* Ni3Ti-type ZrPt₃: r2SCAN calculated energy gap including spin-orbit interaction 0.00 eV
* Ba₂MgBi₂ (Cmc2₁, #36): r2SCAN+rVV10 electron effective mass for density of states calculations 0.21 m0, effective density of states in the conduction band at 300 K 2.4e+18 per cm³, splitting between the lowest and second-lowest conduction bands 0.45 eV, effective hole mass 0.51 m0, DOS effective mass m*_DOS (holes) 0.54 m0, effective DOS N_v (T = 300 K) 1e+19 per cm³
* Pd₁₂InGa₃ (P4/mmm, #123): r2SCAN ΔE_f -0.5 eV atom⁻¹
* Nd₁₀S₁₉ (P4₂/n, #86): r2SCAN shifted to the HSE06 gap (remark: 4f levels left out) calculated absorption onset relative to the band gap 1.15 eV, direct-transition absorption onset at α = 10 × 10⁴ cm⁻¹ 2.75 eV, direct optical absorption coefficient α at λ = 589 nm 0.19 per μm, photovoltaic efficiency limit of a 0.5 μm film from direct optical transitions 8.2 %
* BaIrAl₃ (Pm3̄m, #221), 193Ir Mössbauer resonance: r2SCAN Ir Mössbauer shift δ (w.r.t. Ir metal) 0.61 mm/s, QS(Ir) 0.00 mm/s
* LiCmSe₂ (I4₁/amd, #141): r2SCAN energy above hull (E_hull) 10 meV atom⁻¹, cohesion energy 4.44 eV atom⁻¹, crystal density 6.95 g/cm^3, net magnetic moment 0.00 μB per formula unit, formation enthalpy with spin-orbit coupling -1.825 eV atom⁻¹
* MgSc₂TaN₄ (P2/m, #10): r2SCAN mean Bader atomic volume of magnesium 4.6 Å^3, mean Bader atomic volume of scandium 8.6 Å^3, mean Bader atomic volume of tantalum 10.4 Å^3, mean Bader atomic volume of nitrogen 13.5 Å^3
* C₁₄H₁₄N₂O₄Zn (P1̄, #2): r2SCAN+rVV10 hole effective mass at 21° from the c axis 10 m0, effective hole mass at 16 degrees from the direction perpendicular to the a–c plane 20 m0, m* of holes at 25° from the normal to (100) 38 m0
* LaRh₂As (Cmcm, #63): r2SCAN ΔE_f -1.0 eV atom⁻¹
* ZrSnTe4 (Cmc21): r2SCAN+rVV10 Te 5s-band center vs. VBM (occupied states) -11.36 eV, electron occupation of the 5p subshell per tellurium atom 4.2, Te 5p-band center vs. VBM (occupied states) -2.93 eV
* RbReO₃S (P2₁/c, #14): r2SCAN shifted to the HSE06 gap refractive index n_c at 589 nm 1.90, refractive index n along [010] at λ = 589 nm 2.02, RI (589 nm, ⊥ bc plane) 2.20
* Hf₄TlInC₂ (P6̄m2, #187): r2SCAN Hf 5d projected DOS at the Fermi level (states/eV per Hf atom) 0.36, Tl 6s projected DOS at the Fermi level (states/eV per Tl atom) 0.030, Tl 6p projected DOS at the Fermi level (states/eV per Tl atom) 0.11, In 5s projected DOS at the Fermi level (states/eV per In atom) 0.029, In 5p projected DOS at the Fermi level (states/eV per In atom) 0.11, C 2p projected DOS at the Fermi level (states/eV per C atom) 0.029
* Tm₅V₂O₁₂ (C2/m, #12): r2SCAN+U VB1–VB2 splitting in the spin channel of the VBM 0.68 eV
* RbNaTl₂I₄ (P2/m, #10): r2SCAN+rVV10 absolute value of the nuclear quadrupole coupling constant of sodium 0.217 MHz, position of the highest-frequency peak in the sodium NQR spectrum 0.113 MHz
* Rb₃LaEr₂Te₆ (C2/m, #12): r2SCAN+rVV10 shifted to the HSE06 gap n(589 nm, E ⊥ ab) 2.54, refractive index n along [010] at λ = 589 nm 2.80, n (E ∥ a, λ = 589 nm) 2.80
* ScVRu₂ (Fm3̄m, #225): r2SCAN Sc 3d projected DOS at the Fermi level (states/eV per Sc atom) 0.065, V 3d projected DOS at the Fermi level (states/eV per V atom) 0.33, Ru 4d projected DOS at the Fermi level (states/eV per Ru atom) 0.13
* TaNiRuZn (F4̄3m, #216): r2SCAN average Bader charge of Ta 1.30 e, average Bader charge of Ni -0.46 e, average Bader charge of Ru -1.03 e, average Bader charge of Zn 0.19 e
* Ba2BrCl3 (P-4m2): r2SCAN+rVV10 electron effective mass for density of states calculations 2.0 m0, effective density of states in the conduction band at 300 K 6.9e+19 per cm³, splitting between the lowest and second-lowest conduction bands 0.00 eV, effective hole mass 1.6 m0, DOS effective mass m*_DOS (holes) 6.4 m0, effective DOS N_v (T = 300 K) 4.1e+20 per cm³
* Heusler DyPd₂In: r2SCAN plasma energy ħω_p 6.02 eV, root mean square (RMS) electron velocity on the Fermi surface 7.38 ×10⁵ m/s, product of electrical resistivity ρ and carrier mean free path λ 10.3 ×10⁻¹⁶ Ω m²
* C₂₁H₃₀AgF₆Sb (R3, #146): r2SCAN+rVV10 shifted to the HSE06 gap direct-transition absorption onset at α = 1 × 10⁴ cm⁻¹ 4.78 eV, calculated absorption onset relative to the band gap 0.15 eV, direct-transition absorption onset at α = 10 × 10⁴ cm⁻¹ 5.71 eV, direct optical absorption coefficient α at λ = 589 nm 0.00 per μm, photovoltaic efficiency limit of a 0.5 μm film from direct optical transitions 0.0 %
* Sr₂CuAu₆Al (C2/m, #12): r2SCAN DOS at E_F with SOC 0.37 per eV per atom
* Hf₅Mn₄Zn (P4/mmm, #123): r2SCAN G 55.5 GPa, modulus of elasticity 144 GPa, Poisson's ratio ν 0.29, crystal density 11.4 g/cm^3, bulk modulus −V(∂P/∂V) 114 GPa, A^U 0.49
* CaCu₉Al₄ (I4/mcm, #140): r2SCAN electron occupation of the 3d subshell per copper atom 9.7, copper 3d band centre (filled states only, Fermi level at zero) -3.36 eV, electron occupation of the 3p subshell per aluminum atom 2.8, aluminum 3p band centre (filled states only, Fermi level at zero) -3.36 eV
* WPd₈ (I4/mmm, #139): r2SCAN bare intraband plasma frequency ħω_p 4.45 eV, minimum Drude plasma frequency over polarization directions 4.35 eV, energy of the lowest plasmon mode 8.52 eV, plasmonic figure of merit −ε′/ε″ at 633 nm 0.27, solar absorptance of an opaque sample 31 %, visible light transmission (VLT) through a 10 nm film 11 %